When Hf2TiS3Se3 in P3m1 is calculated with optB88-vdW (remark: without LO-TO splitting), the highest optical phonon frequency at Γ is 326 cm⁻¹. When KNa4Br5 in R-3m is calculated with HSE06 (remark: without LO-TO splitting), the highest optical phonon frequency at Γ is 192 cm⁻¹. We ran r2SCAN on Sr₃BrCl₅ in No. 38 (lattice fixed to that of Ba₃BrCl₅) (remark: without LO-TO splitting) and found that its highest optical phonon frequency at Γ is 192 cm⁻¹. We ran PBEsol on GeSn2Te3 in P-3m1 (remark: without LO-TO splitting) and found that its highest optical phonon frequency at Γ is 147 cm⁻¹.